First-principles data

Formula  Space group  Theory  σSH (r2SCAN) [ħ/e S/cm]  SHC for spin along the spin-current direction (r2SCAN) [ħ/e S/cm]
TaSe4  C2/c, monoclinic  r²SCAN, intrinsic part, bands filled at 300 K  -5  82